Relaxed structures from a DFT study of Nb on Al's site in ScAl7N8 (Cm)

They can include metastable forms and reference structures, such as a clean host or a free molecule. Learned potentials proposed many of the starting structures, and made any amorphous part.

A periodic cell (Al27N32NbSc4, charge +1, net moment 1 μB), relaxed in DD-RSH-CAM:
64
Lattice="-5.0116 6.3218 5.4805 5.0116 6.3218 -5.4805 -5.0257 6.3218 -5.484" pbc="T T T"
Al 0.045 11.022 -8.226
N -0.642 9.49 -7.416
Al -2.52 9.438 -7.333
Nb -2.533 12.644 -7.297
N -0.472 12.644 -7.28
Al 0.02 6.323 -5.457
N 1.982 6.323 -5.465
Al -4.994 9.484 -5.457
N -3.04 9.491 -5.476
Sc -0.013 9.49 -5.489
N 2.052 9.503 -5.502
Al -4.994 15.805 -5.457
N -3.039 15.798 -5.476
N -2.974 12.645 -5.387
Al -2.474 7.882 -4.557
Al 2.562 7.946 -4.599
N -0.6 7.818 -4.515
N -5.6 7.991 -4.497
N -5.607 10.961 -4.486
Al -2.462 11.038 -4.488
N -0.585 11.155 -4.491
N -5.607 14.328 -4.486
Al -2.462 14.252 -4.488
N -5.6 17.299 -4.497
Al -0.024 4.725 -2.76
N 1.892 4.67 -2.81
Al -0.024 7.92 -2.76
N 1.892 7.976 -2.81
N -3.061 4.731 -2.738
Al -4.966 7.945 -2.745
N -3.061 7.915 -2.738
Al -4.995 11.041 -2.728
N -3.088 11.042 -2.708
Al 0.023 11.092 -2.728
Al -4.995 14.248 -2.728
N -3.088 14.248 -2.708
Al -2.493 6.323 -1.853
N -0.557 6.323 -1.93
Al -7.532 9.53 -1.853
N -5.654 9.478 -1.936
N -0.637 12.645 -1.93
Al -2.439 3.167 -1.827
N -0.531 3.152 -1.822
Al -2.439 9.479 -1.827
N -0.531 9.493 -1.822
Al -7.456 12.645 -1.832
N -5.542 12.645 -1.829
Al -2.517 12.645 -1.842
N -2.99 6.323 0.014
Sc -0.067 6.323 0.043
Sc -5.024 9.478 -0.008
N -2.959 9.464 -0.021
N -7.979 12.645 -0.015
Sc -0.004 12.645 -0.006
Al -4.938 6.323 0.068
Al -2.46 4.718 0.949
Al -2.46 7.928 0.949
Al -2.45 11.021 0.882
Al -7.486 11.086 0.923
N -5.596 7.813 0.99
N -5.611 11.149 0.965
N -3.081 4.771 2.75
N -3.081 7.874 2.75
Al -4.988 7.875 2.753

A periodic cell (Al27N32NbSc4, net moment 2 μB), relaxed in DD-RSH-CAM:
64
Lattice="-5.0116 6.3218 5.4805 5.0116 6.3218 -5.4805 -5.0257 6.3218 -5.484" pbc="T T T"
Al 0.027 11.054 -8.211
N -0.632 9.489 -7.417
Al -2.512 9.431 -7.341
Nb -2.686 12.645 -7.329
N -0.473 12.645 -7.283
Al 0.023 6.323 -5.453
N 1.986 6.323 -5.45
Sc 5.001 6.323 -5.48
Al -4.988 9.491 -5.456
N -3.035 9.495 -5.475
Sc -0.01 9.493 -5.49
N 2.055 9.515 -5.509
Al -4.988 15.798 -5.456
N -3.034 15.794 -5.475
Sc -5.04 12.645 -5.449
N -2.989 12.645 -5.278
Al -2.48 7.886 -4.557
Al 2.565 7.965 -4.589
N -0.609 7.819 -4.526
N -5.594 7.997 -4.5
N -5.608 10.965 -4.488
Al -2.453 11.061 -4.479
N -0.57 11.15 -4.484
Al -2.453 14.228 -4.479
N -5.608 14.325 -4.488
N -5.594 17.292 -4.5
N 1.871 4.577 -2.845
Al -0.012 4.705 -2.773
Al -0.012 7.94 -2.773
N 1.871 8.069 -2.845
N -3.058 4.732 -2.74
Al -4.984 7.913 -2.731
N -3.059 7.913 -2.74
Al -4.988 11.038 -2.732
N -3.084 11.037 -2.692
Al 0.032 11.095 -2.726
Al -4.988 14.251 -2.732
N -3.084 14.253 -2.692
N -0.524 6.323 -1.953
Al -2.481 6.323 -1.854
Al -7.523 9.536 -1.86
N -5.644 9.479 -1.937
N -0.637 12.645 -1.927
N -0.537 3.145 -1.819
Al -2.44 3.171 -1.827
Al -2.44 9.474 -1.827
N -0.536 9.5 -1.819
Al -7.449 12.645 -1.828
N -5.534 12.645 -1.828
Al -2.518 12.645 -1.834
Al -4.97 6.323 0.032
N -2.994 6.323 0.01
Sc -5.021 9.475 -0.01
N -2.957 9.453 -0.029
N -7.986 12.645 -0.014
Al -2.459 4.731 0.945
Al -2.459 7.915 0.945
Al -2.446 11.002 0.892
Al -7.491 11.082 0.923
N -5.581 7.817 0.996
N -5.621 11.148 0.955
N -3.073 4.787 2.755
Al -4.98 7.872 2.754
N -3.073 7.858 2.755

A periodic cell (Al27N32NbSc4, charge -1, net moment 1 μB), relaxed in DD-RSH-CAM with forces of up to 0.26 eV/Å left:
64
Lattice="-5.0116 6.3218 5.4805 5.0116 6.3218 -5.4805 -5.0257 6.3218 -5.484" pbc="T T T"
Al 0.001 11.072 -8.201
N -0.626 9.481 -7.419
Al -2.504 9.43 -7.339
Nb -2.886 12.645 -7.348
N -0.495 12.645 -7.277
Sc 4.998 6.323 -5.473
Al -4.982 9.503 -5.457
N -3.028 9.497 -5.472
Sc 0.003 9.489 -5.492
N 2.065 9.514 -5.508
Sc -4.952 12.645 -5.506
Al -4.982 15.786 -5.457
N -3.027 15.793 -5.472
Al 0.027 6.323 -5.445
N 1.99 6.323 -5.448
N -2.926 12.645 -5.217
Al -2.486 7.889 -4.553
Al 2.572 7.964 -4.57
N -0.618 7.823 -4.537
N -5.587 8.003 -4.503
N -5.6 10.975 -4.5
Al -2.432 11.069 -4.47
N -0.546 11.137 -4.475
Al -2.432 14.221 -4.47
N -5.6 14.314 -4.5
N -5.587 17.287 -4.503
N 1.852 4.533 -2.855
N 1.852 8.113 -2.855
Al -0.018 4.709 -2.777
Al -0.017 7.937 -2.777
N -3.075 4.726 -2.74
Al -5.01 7.895 -2.72
N -3.075 7.92 -2.74
Al -4.981 11.042 -2.749
N -3.079 11.032 -2.682
Al 0.043 11.09 -2.722
Al -4.981 14.247 -2.749
N -3.079 14.257 -2.682
N -0.575 6.323 -1.998
Al -2.495 6.323 -1.858
Al -7.515 9.537 -1.859
N -5.637 9.486 -1.938
N -0.63 12.645 -1.925
N -0.542 3.143 -1.817
Al -2.441 3.173 -1.825
Al -2.441 9.473 -1.825
N -0.541 9.503 -1.817
Al -7.439 12.645 -1.821
N -5.526 12.645 -1.825
Al -2.514 12.645 -1.837
Al -5.001 6.323 0.02
N -3.005 6.323 0.013
Sc -5.009 9.478 -0.011
N -2.946 9.453 -0.028
N -7.989 12.645 -0.01
Al -2.448 4.739 0.941
Al -2.448 7.907 0.941
Al -2.44 11.003 0.91
Al -7.498 11.079 0.928
N -5.63 11.145 0.944
N -5.558 7.83 1.005
N -3.062 4.795 2.762
Al -4.969 7.877 2.758
N -3.062 7.85 2.762

A periodic cell (Al27N32NbSc4, charge -2), relaxed in DD-RSH-CAM with forces of up to 0.19 eV/Å left:
64
Lattice="-5.0116 6.3218 5.4805 5.0116 6.3218 -5.4805 -5.0257 6.3218 -5.484" pbc="T T T"
Al -0.012 11.063 -8.206
Al -2.502 9.435 -7.354
N -0.622 9.47 -7.416
Nb -2.997 12.635 -7.293
N -0.473 12.636 -7.286
N 1.996 6.314 -5.467
Al -4.97 9.512 -5.473
N -3.017 9.481 -5.477
Sc -0.002 9.475 -5.485
N 2.059 9.512 -5.524
Al -4.97 15.759 -5.473
N -3.017 15.791 -5.477
Al 0.032 6.314 -5.434
N -2.957 12.636 -5.192
Al -2.479 7.877 -4.552
Al 2.579 7.961 -4.587
N -0.615 7.811 -4.53
N -5.579 7.996 -4.521
N -5.615 10.946 -4.487
Al -2.444 11.062 -4.483
N -0.552 11.13 -4.48
Al -2.444 14.21 -4.483
N -5.615 14.325 -4.487
N -5.579 17.276 -4.52
N 1.864 4.493 -2.904
N 1.864 8.134 -2.904
N -3.092 4.715 -2.753
N -3.092 7.913 -2.753
Al -4.979 11.033 -2.753
Al -4.979 14.238 -2.753
Al 0.019 4.715 -2.747
Al -5.024 7.887 -2.726
Al 0.019 7.913 -2.747
N -3.078 11.018 -2.687
Al 0.042 11.076 -2.728
N -3.078 14.254 -2.686
N -0.634 6.314 -2.024
Al -2.512 6.314 -1.868
Al -7.513 9.514 -1.873
N -5.634 9.48 -1.935
Al -2.516 12.636 -1.851
N -0.632 12.636 -1.936
N -0.549 3.126 -1.824
Al -2.444 3.174 -1.835
Al -2.444 9.454 -1.835
N -0.549 9.501 -1.823
Al -7.436 12.635 -1.824
N -5.523 12.636 -1.824
Al -5.012 6.314 0.008
N -3.014 6.314 0.013
Sc 0.022 6.314 -0.037
N -2.953 9.437 -0.043
Sc -5.014 9.475 -0.004
N -7.988 12.636 -0.015
Sc -0.014 12.635 -0.003
Al -2.453 4.728 0.938
Al -2.453 7.9 0.938
Al -2.433 10.988 0.894
Al -7.49 11.073 0.928
N -5.564 7.82 1.001
N -5.627 11.139 0.951
N -3.064 4.788 2.762
N -3.064 7.838 2.762
Al -4.97 7.873 2.752

A periodic cell (Al27N32NbSc4, charge -3, net moment 1 μB), relaxed in DD-RSH-CAM with forces of up to 0.17 eV/Å left:
64
Lattice="-5.0116 6.3218 5.4805 5.0116 6.3218 -5.4805 -5.0257 6.3218 -5.484" pbc="T T T"
Al 0.002 11.006 -8.236
N -0.606 9.449 -7.396
Al -2.482 9.447 -7.349
Nb -2.86 12.645 -7.299
N -0.132 12.645 -7.286
Sc -4.999 6.323 -5.482
N -2.937 6.323 -5.477
N 2.025 6.323 -5.479
Al -4.939 9.544 -5.488
N -2.983 9.487 -5.479
Sc 0.011 9.469 -5.456
N 2.072 9.53 -5.527
Al -4.939 15.746 -5.488
N -2.983 15.803 -5.479
Al 0.06 6.323 -5.416
N -2.922 12.645 -5.259
Al 2.605 7.978 -4.608
N -0.56 7.804 -4.482
Al -2.431 7.887 -4.521
N -5.56 8.015 -4.548
N -5.588 10.972 -4.487
Al -2.447 11.071 -4.493
N -0.557 11.132 -4.463
Al -2.447 14.218 -4.493
N -5.588 14.317 -4.487
N -5.56 17.274 -4.548
N 1.968 4.53 -2.907
N 1.968 8.116 -2.907
N -3.138 4.628 -2.798
Al -5.01 7.962 -2.755
N -3.138 8.018 -2.798
Al -4.958 11.06 -2.755
Al -4.958 14.229 -2.755
N -3.056 11.047 -2.69
Al 0.058 11.066 -2.717
N -3.056 14.242 -2.69
Al 0.043 4.887 -2.63
Al 0.043 7.758 -2.63
N -1.076 6.323 -1.994
Al -7.493 9.52 -1.868
N -5.618 9.518 -1.915
Al -2.482 12.645 -1.85
N -0.597 12.645 -1.929
Al -2.416 3.187 -1.846
N -0.519 3.15 -1.825
Al -2.874 6.323 -1.845
Al -2.416 9.458 -1.846
N -0.519 9.495 -1.825
Al -7.419 12.645 -1.812
N -5.508 12.645 -1.809
Sc -0.069 6.323 -0.206
N -2.94 9.438 -0.046
Sc -5 9.498 0.025
Al -4.983 6.323 0.076
N -3.061 6.323 0.124
Al -2.406 10.989 0.873
Al -2.431 4.742 0.954
N -5.569 7.836 1.017
Al -2.431 7.904 0.954
Al -7.443 11.081 0.959
N -5.572 11.163 0.998
N -3.048 4.79 2.78
Al -4.954 7.901 2.764
N -3.048 7.855 2.78

A periodic cell (Al27N32NbSc4, charge -4), relaxed in DD-RSH-CAM with forces of up to 0.10 eV/Å left:
64
Lattice="-5.0116 6.3218 5.4805 5.0116 6.3218 -5.4805 -5.0257 6.3218 -5.484" pbc="T T T"
Al -0.015 10.995 -8.24
N -0.595 9.437 -7.38
Nb -2.902 12.644 -7.384
Al -2.473 9.429 -7.338
N -0.113 12.645 -7.291
Sc -5.009 6.323 -5.483
N -2.951 6.323 -5.475
N 2.047 6.323 -5.479
N -2.985 9.487 -5.477
N 2.08 9.538 -5.535
Al -4.937 9.561 -5.508
Al -4.937 15.728 -5.507
N -2.985 15.803 -5.477
Al 0.084 6.323 -5.367
Sc 0.02 9.462 -5.441
N -2.922 12.645 -5.263
N -5.549 8.027 -4.56
Al 2.617 7.992 -4.605
N -5.549 17.262 -4.56
N -0.583 7.81 -4.488
Al -2.444 7.888 -4.517
N -5.591 10.974 -4.478
Al -2.453 11.08 -4.502
N -0.563 11.128 -4.464
Al -2.453 14.21 -4.502
N -5.59 14.316 -4.477
N 2.004 4.47 -2.917
N 2.005 8.176 -2.916
N -3.161 4.619 -2.803
Al -5.026 7.973 -2.76
N -3.16 8.027 -2.803
N -3.052 11.047 -2.69
Al -4.951 11.065 -2.748
Al 0.059 11.059 -2.717
Al -4.951 14.224 -2.747
N -3.052 14.242 -2.69
Al 0.072 4.981 -2.648
Al 0.072 7.664 -2.647
Al -2.405 3.199 -1.854
N -1.141 6.323 -1.94
Al -2.404 9.447 -1.854
Al -7.484 9.538 -1.858
N -5.606 9.531 -1.9
Al -2.477 12.644 -1.856
N -0.594 12.645 -1.933
N -0.519 3.15 -1.833
Al -2.922 6.323 -1.834
N -0.518 9.496 -1.833
Al -7.412 12.645 -1.8
N -5.499 12.644 -1.793
Sc -0.044 6.323 -0.209
N -2.932 9.429 -0.054
Sc -4.992 9.506 0.04
Al -5.007 6.323 0.08
N -3.094 6.323 0.148
Al -2.395 10.975 0.875
Al -2.433 4.747 0.957
N -5.575 7.839 1.016
Al -2.433 7.899 0.957
Al -7.456 11.08 0.964
N -5.595 11.157 0.992
N -3.044 4.802 2.787
N -3.044 7.844 2.787
Al -4.952 7.909 2.763

A periodic cell (Al27N32NbSc4, charge -3, net moment 3 μB), relaxed in DD-RSH-CAM with forces of up to 0.16 eV/Å left:
64
Lattice="-5.0116 6.3218 5.4805 5.0116 6.3218 -5.4805 -5.0257 6.3218 -5.484" pbc="T T T"
Sc -0.02 12.645 -10.947
Al -0.001 11.019 -8.224
N -0.604 9.447 -7.39
Nb -2.699 12.644 -7.446
Al -2.485 9.412 -7.328
N -0.178 12.645 -7.256
N -2.964 6.323 -5.475
Al -4.965 9.521 -5.476
N -3.006 9.485 -5.473
Sc 0.04 9.463 -5.451
N 2.092 9.511 -5.518
Al -4.965 15.769 -5.476
N -3.006 15.804 -5.473
Al 0.054 6.323 -5.442
N -2.9 12.645 -5.295
N -0.587 7.799 -4.503
Al -2.457 7.888 -4.524
Al 2.588 7.914 -4.545
N -5.563 8.024 -4.532
N -5.572 10.996 -4.507
Al -2.441 11.075 -4.505
N -0.553 11.122 -4.461
Al -2.441 14.214 -4.505
N -5.572 14.294 -4.508
N -5.563 17.265 -4.532
N 1.906 4.443 -2.875
N 1.906 8.203 -2.875
N -3.13 4.65 -2.776
N -3.13 7.995 -2.776
Al -4.959 11.06 -2.759
Al -4.959 14.229 -2.759
Al 0.037 4.89 -2.69
Al 0.037 7.755 -2.69
Al -5.013 7.949 -2.743
N -3.058 11.039 -2.708
Al 0.059 11.061 -2.711
N -3.058 14.25 -2.708
N -1.013 6.323 -1.956
N -5.616 9.52 -1.909
Al -2.489 12.645 -1.874
N -0.6 12.645 -1.928
Al -2.415 3.182 -1.838
N -0.518 3.171 -1.82
Al -2.826 6.323 -1.824
Al -2.415 9.464 -1.838
N -0.518 9.475 -1.82
Al -7.496 9.556 -1.847
Al -7.431 12.645 -1.809
N -5.522 12.644 -1.823
Sc 0.023 6.323 -0.187
N -3.018 12.645 -0.056
Sc -4.972 9.505 0.029
N -2.92 9.456 -0.038
Al -4.981 6.323 0.092
N -3.056 6.323 0.12
Al -2.424 11.054 0.935
Al -2.426 4.734 0.955
N -5.565 7.845 1.019
Al -2.426 7.911 0.954
Al -7.468 11.079 0.956
N -5.598 11.168 0.977
N -3.049 4.806 2.779
N -3.049 7.84 2.779
Al -4.953 7.907 2.769

A periodic cell (Al27N32NbSc4, charge -3, net moment 5 μB), relaxed in DD-RSH-CAM:
64
Lattice="-5.0116 6.3218 5.4805 5.0116 6.3218 -5.4805 -5.0257 6.3218 -5.484" pbc="T T T"
Al 0.028 11.037 -8.229
N -0.605 9.468 -7.428
Al -2.499 9.544 -7.323
N -0.23 12.645 -7.321
Al -2.499 15.745 -7.323
Nb -2.584 12.645 -7.058
Sc -5.026 6.323 -5.481
Al 0.049 6.323 -5.472
Al -4.97 9.502 -5.464
Sc 0.001 9.492 -5.492
N 2.063 9.53 -5.528
Al -4.97 15.787 -5.464
N -3.036 9.437 -5.448
N -3.036 15.852 -5.448
N -3.093 12.645 -4.973
Al 2.557 7.951 -4.6
N -0.59 7.808 -4.541
Al -2.456 7.873 -4.549
N -5.597 7.999 -4.523
N -5.609 10.957 -4.496
Al -2.441 11.049 -4.52
N -0.535 11.137 -4.458
Al -2.441 14.24 -4.52
N -5.609 14.332 -4.496
N -5.597 17.291 -4.523
N 1.864 4.548 -2.939
N 1.864 8.097 -2.939
N -3.075 4.698 -2.77
N -3.075 7.948 -2.77
Al -4.951 11.045 -2.764
Al -4.951 14.245 -2.764
Al 0.039 4.788 -2.744
Al -4.983 7.93 -2.748
Al 0.039 7.857 -2.744
N -3.051 11.001 -2.676
Al 0.069 11.071 -2.712
N -3.051 14.288 -2.676
N -0.776 6.323 -2.017
Al -2.635 6.323 -1.857
N -5.617 9.499 -1.948
Al -2.496 12.645 -1.894
N -0.604 12.645 -1.93
Al -2.418 3.191 -1.835
N -0.517 3.162 -1.818
Al -2.418 9.454 -1.835
N -0.517 9.484 -1.818
Al -7.428 12.645 -1.828
N -5.512 12.645 -1.844
Sc -0.023 6.323 -0.068
Al -4.984 6.323 0.03
N -2.949 9.437 -0.048
Sc -5.01 9.476 -0.012
N -7.974 12.645 -0.014
N -3.012 12.645 -0.032
N -3.008 6.323 0.059
Al -2.454 11.016 0.88
Al -7.468 11.094 0.931
N -5.602 11.159 0.94
Al -2.45 4.724 0.965
N -5.546 7.83 1.023
Al -2.45 7.921 0.965
N -3.043 4.769 2.786
Al -4.942 7.896 2.768
N -3.043 7.876 2.786

A periodic cell (Al27N32NbSc4, charge -1, net moment 3 μB), relaxed in DD-RSH-CAM with forces of up to 0.18 eV/Å left:
64
Lattice="-5.0116 6.3218 5.4805 5.0116 6.3218 -5.4805 -5.0257 6.3218 -5.484" pbc="T T T"
Al 0.032 11.057 -8.212
Nb -2.544 12.645 -7.475
N -0.633 9.487 -7.411
Al -2.524 9.422 -7.333
N -0.371 12.645 -7.256
Al 0.015 6.323 -5.463
Sc 4.979 6.323 -5.465
Al -4.99 9.496 -5.46
N -3.037 9.49 -5.47
Sc 0.008 9.485 -5.483
N 2.067 9.493 -5.496
Sc -5.01 12.645 -5.471
Al -4.99 15.793 -5.46
N -3.037 15.799 -5.47
N -2.992 12.645 -5.29
Al -2.49 7.888 -4.555
N -0.623 7.815 -4.529
Al 2.565 7.899 -4.528
N -5.576 8.014 -4.502
N -5.605 10.972 -4.492
Al -2.46 11.075 -4.496
N -0.567 11.146 -4.481
Al -2.46 14.214 -4.496
N -5.605 14.318 -4.492
N -5.575 17.276 -4.502
N 1.823 4.5 -2.841
Al -0.021 4.705 -2.77
Al -0.021 7.941 -2.769
N 1.823 8.146 -2.841
N -3.054 4.723 -2.737
Al -4.979 7.911 -2.732
N -3.054 7.922 -2.737
Al -4.988 11.039 -2.738
N -3.087 11.029 -2.701
Al 0.027 11.093 -2.721
Al -4.988 14.25 -2.738
N -3.087 14.261 -2.701
N -0.552 6.323 -1.958
Al -7.536 9.545 -1.853
N -5.645 9.481 -1.93
Al -2.529 12.645 -1.855
N -0.642 12.644 -1.925
N -0.551 3.139 -1.815
Al -2.444 3.163 -1.814
Al -2.503 6.323 -1.847
Al -2.444 9.483 -1.814
N -0.551 9.507 -1.815
Al -7.459 12.645 -1.826
N -5.549 12.645 -1.835
N -2.983 6.323 0.027
Sc -5.004 9.482 -0.003
N -2.944 9.474 -0.016
N -8.002 12.644 -0.011
N -3.06 12.645 -0.03
Al -4.949 6.323 0.051
Al -2.453 4.72 0.947
Al -2.453 7.926 0.947
Al -7.501 11.08 0.926
N -5.578 7.822 0.999
Al -2.446 11.069 0.953
N -5.635 11.152 0.951
N -3.077 4.799 2.758
N -3.077 7.847 2.757
Al -4.984 7.874 2.759
